With PBEsol on HSE06 geometries, we obtain for a defect pair of a Ga substitutional on Zr and F in an interstitial position (Ga_Zr–F_i) in monoclinic zirconium oxide (P2_1/c) (charge -1, spin 1/2, about C1 symmetry, nucleus: O with 1 O at 2.07 Å and 3 Zr at 2.09 to 2.17 Å, 2.07 Å from the atom with the most spin) (remark: this charge is never the stable one) an isotropic ¹⁷O HFCC of -35.1 MHz, an anisotropic ¹⁷O hyperfine coupling constant b (A∥ = a + 2b) of -57.1 MHz, an eQV_zz/h at the ¹⁷O nucleus of -3.95 MHz and a Voronoi spin population of the atom of 0.356 electrons. Calculations on Al on Hf's site next to Y on Zr's site in HfZrO4 (Pc) (polar orthorhombic phase, Hf and Zr in alternate (001) planes, charge -1, spin 1/2, about C1 symmetry, nucleus: O with 1 Al at 1.93 Å, 1 Hf at 2.37 Å and 1 Y at 2.45 Å, with the most spin) with PBEsol on HSE06 geometries (remark: this charge is never the stable one) yield an isotropic ¹⁷O HFCC of -26.4 MHz, an anisotropic ¹⁷O hyperfine coupling constant b (A∥ = a + 2b) of -92.4 MHz, an eQV_zz/h at the ¹⁷O nucleus of -9.29 MHz and a Voronoi spin population of the atom of 0.617 electrons. With DD-PBE0 on HSE06 geometries, we obtain for vanadium (V, which isn't a vacancy) on Hf's site in monoclinic HfO2 (P21/c) (charge +2, spin 1/2, about C1 symmetry, nucleus: O with 1 V at 1.87 Å and 3 Hf at 2.29 to 2.78 Å, 2.44 Å from the atom with the most spin) (remark: a lower, rearranged state exists) an isotropic ¹⁷O HFCC of -20.1 MHz, an anisotropic ¹⁷O hyperfine coupling constant b (A∥ = a + 2b) of -16.8 MHz, an eQV_zz/h at the ¹⁷O nucleus of 2.19 MHz and a Voronoi spin population of the atom of 0.103 electrons. With HSE06, we obtain for a defect pair of a Si substitutional on Al and a Si substitutional on Al (Si_Al–Si_Al) in θ-aluminium oxide (charge -1, spin 1/2, on the Al site with 4 O at a mean 1.77 Å and the Al site with 6 O at a mean 1.93 Å, about Cs symmetry, nucleus: O with 1 Si at 1.70 Å and 2 Al at 1.82 to 1.88 Å, 1.7 Å from the atom with the most spin, mean of 2 alike) (remark: this charge is never the stable one) an isotropic ¹⁷O HFCC of -96.8 MHz, an anisotropic ¹⁷O hyperfine coupling constant b (A∥ = a + 2b) of -11.8 MHz, an eQV_zz/h at the ¹⁷O nucleus of 3.51 MHz, an EFG asymmetry parameter η of 0.78, a Voronoi spin population of the atom of 0.082 electrons and a s-orbital spin population in the atom's PAW sphere of 0.010 electrons.